DFT results

r2SCAN+rVV10 gives Cs$_{4}$Nb$_{2}$O$_{7}$ [P$\bar{3}$m1] a V/N of 23 A^3/atom.

r²SCAN gives ZrWIr$_{4}$ [P4/mmm] a net spin moment of 0.0 μB/atom.

r²SCAN gives Ba$_{5}$Ta$_{2}$O$_{9}$Cl$_{2}$ [P6$_{3}$/mmc] a net spin moment of 0.0 μB/atom.

r2SCAN+rVV10 gives Ta$_{2}$CTe$_{2}$ [P$\bar{3}$m1] a density of 10.59 g cm⁻³, an E$_{compound}$ − E$_{competing}$ phases of -6 meV/atom, an atomization energy per atom of 6.44 eV atom⁻¹ and a density of states at the Fermi level of 0.17 per eV per atom.